Mn2Ni4GaGe in P4/mmm by r²SCAN → formation energy -0.34 eV/atom
CaPbP2Se6 in Pc by r2SCAN+rVV10 → formation energy -0.74 eV/atom